DFT results

* tetragonal Y4Pd3Pt (P4/mmm): DFT (PBEsol) formation energy -0.95 eV/atom
* Mg6Si2NF (Fm-3m), +0.8% biaxial strain in the (111) plane: PET-MAD-S 1.6 (machine-learned potential) volume 15.4 Å³/atom
* Co4Ni5In (P4/mmm): DFT (r2SCAN) (remark: without LO-TO splitting) highest zone-center phonon 260 cm-1
* orthorhombic ZrNiGe (Pnma), uniaxially strained by +3% along [100]: DFT (r2SCAN) density of states within about 0.4 eV of the Fermi level 0.417 states/eV per atom, energy relative to the unstrained cell 8.721 meV/atom, uniaxial stress, positive in tension 6.037 GPa
* ZrTeSe4 (C2/m), -1.5% biaxial strain in the (100) plane: HSE06+D3 calculated band gap 1.05 eV
* trigonal TaMoSi2C4 (P3m1): MACE-MPA-0 (machine-learned potential) (remark: without LO-TO splitting) highest zone-center phonon 640 cm-1
* LuV2 (P6/mmm), on the lattice of UV2: HISS calculated band gap 0.00 eV
* tetragonal ordered Sn0.5Ge1.5C3 (I-4m2): TPSS density of states within about 0.2 eV of the Fermi level 0.107 states/eV per atom